| Formula | Space group | Theory | Calculated smallest direct gap [eV] |
|---|---|---|---|
| ScInAlN3 | P3m1 | HSEsol | 3.500 |